crystal  space group  system  functional  result
Sr6Mg7H26  C2/m  p-type carriers  HSE06+SOC  Seebeck coefficient α for a doping density of 1e+18/cm³ at 600 K 681 μV K⁻¹; Seebeck coefficient α for a doping density of 1e+19/cm³ at 600 K 483 μV K⁻¹; Seebeck coefficient α for a doping density of 1e+20/cm³ at 600 K 284 μV K⁻¹; Seebeck coefficient α for a doping density of 1e+21/cm³ at 600 K 79 μV K⁻¹
alpha-Tb2S3  -  -  DFT-r2SCAN  maximum phonon frequency 347 1/cm; first moment of the normalized phonon density of states 186 1/cm; first-moment Debye temperature 357 K; largest frequency gap in the phonon band structure 9 1/cm; zero-point energy 34.6 meV atom⁻¹; gravimetric heat capacity at constant volume (298 K) 0.279 J/g·K
ZnSnSbP  Cc  600 K  r2SCAN+rVV10  phonon thermal conductivity in the a direction inside one 100 nm grain 3.3 W/(m K); lattice thermal conductivity along the b axis within a single 100 nm grain 3.2 W/(m K); single-grain lattice thermal conductivity κ_l (c axis, 100 nm grain) 3.2 W/(m K)
InSbTe3  P21/m  300 K  r2SCAN+rVV10  lattice component of thermal conductivity (κ_l) 1.2 W/(m K); isotopically pure κ_ph 1.2 W/(m K); lattice thermal conductivity including grain-boundary scattering (100 nm grains) 0.85 W/(m K); phonon thermal diffusivity 0.92 mm²/s; isochoric volumetric heat capacity 1.26 MJ/(m³ K); heat-capacity-weighted anharmonic phonon linewidth as a percentage of frequency 3.8